Crystal, System, Functional, Remark, Ground-state QTAIM charge of Mg [e], "Bader charge on Mg in the core-hole state, including the charge of the hole [e]"
clean MgO(100), "surface Mg atom (bonded to 5 O, and to F of the adsorbate; 0.1 Å above the adsorbate-free surface's top heavy atom; one of 4 alike) beside intact adsorbed WF6, at a coverage of 0.71/nm²", r²SCAN on r²SCAN+rVV10 geometries, a bond of the surface opens, 1.68, 2.30